a Bi contact to CdSe(0001) was studied in r2SCAN, where its interfacial energy per unit area (γ_int) equals 0.50 J/m².
a NiSi2 contact to InAlP2(110) was studied in r2SCAN with HSE06 band edges (remark: this method failed a lab check: a barrier's change between two contacts on one III–V crystal; this method failed a lab check: a barrier's change between two nitrides or other such compounds on Si or Ge), where its n-SBH equals 1.08 eV and its p-SBH equals 1.15 eV.
Within r2SCAN, the Mo impurity in Ru is found to have a SFE change per unit solute content of -4.945 mJ/m² per at.%, a γ_SFE (pure host metal) of 702.062 mJ/m² and a change in crystal volume due to one solute atom of 1.902 Å^3.
ferroelectric orthorhombic ZrO2(100) with a cubic LuPd(100) overlayer was studied in r2SCAN+rVV10 with HSE06 band edges (remark: this method failed a lab check: a barrier's change between two metals on one substrate), where its n-SBH equals 0.72 eV and its p-SBH equals 4.78 eV.
Within r2SCAN, amorphous Y0.9Si0.1O1.55 on GaSb (remark: a learned potential made the glass; this method failed its lab check) is found to have a density of the dielectric of 4.807 g cm⁻³ and a relative permittivity of the insulating film at optical frequencies of 3.648.
Sn in place of Ge or Si at the interface of SiO2 on Si0.75Ge0.25(001) (1.66×10¹⁴ per cm²) was studied in r2SCAN (remark: an idealized interface; this method failed its lab check), where its bulk-to-interface segregation energy ΔE_seg (Si0.75Ge0.25 bulk reference) equals -0.12 eV and its ΔV_dopant (electron energy, SiO2 − Si0.75Ge0.25) equals -0.01 eV.
Within r2SCAN+rVV10, P63/mmc Co(0001) on Pm-3n W(111) is found to have an ideal work of separation of 4.94 J/m², a smallest cross-interface atomic separation of 2.42 Å and a V_CPD of 0.75 eV.
orthorhombic ScAlN2(100) [wurtzite (11-20)] grown on rhombohedral NiCl2(0001) was studied in r2SCAN+rVV10, where its ideal work of separation equals 0.54 J/m², its smallest cross-interface atomic separation equals 2.74 Å and its interface dipole equals -1.67 eV.
Within r2SCAN+rVV10, Tl(0001)/scheelite-type HfGeO4(001) is found to have an interfacial distance of 2.72 Å.
Within r2SCAN, N in place of Ge at the interface of NiGe(010) on Ge(001) (0.78×10¹⁴ per cm²) (remark: another sort of site lies lower; the Fermi level reaches a band edge; an idealized interface; this method failed its lab check) is found to have a Δφ_Bn, doped minus clean interface of 0.00 eV.
Within r2SCAN+rVV10 with HSE06 band edges, the cubic SrS(100)/tetragonal CdSnP2(100) heterointerface is found to have a valence band lineup (SrS measured from CdSnP2) of 0.26 eV and a conduction band lineup (SrS measured from CdSnP2) of 2.48 eV.
Within r2SCAN, amorphous In0.6Pr0.4O1.5 deposited on 4H-SiC (remark: a learned potential made the glass) is found to have a density of the dielectric of 6.510 g cm⁻³ and a relative permittivity of the insulating film at optical frequencies of 4.214.
a Sc5Si3 contact to GaSb(110) was studied in r2SCAN with HSE06 band edges (remark: this method failed its lab check), where its n-SBH equals 0.28 eV and its p-SBH equals 0.26 eV.
Within r2SCAN+rVV10 with HSE06 band edges, the tetragonal CuBSe2(103)/monoclinic Ta2O5(100) heterointerface is found to have a valence band lineup (CuBSe2 measured from Ta2O5) of 3.43 eV and a conduction band lineup (CuBSe2 measured from Ta2O5) of 1.09 eV.
Within r2SCAN+rVV10, cubic Mo3Si(100) grown on tetragonal Nb5Ge3(110) is found to have an ideal work of separation of 4.69 J/m², a smallest cross-interface atomic separation of 2.52 Å and a V_CPD of 0.25 eV.
Within r2SCAN with HSE06 band edges, a CoSi contact to ZnO(10-10) (remark: this method failed its lab check) is found to have an n-SBH of 0.07 eV and a p-SBH of 2.43 eV.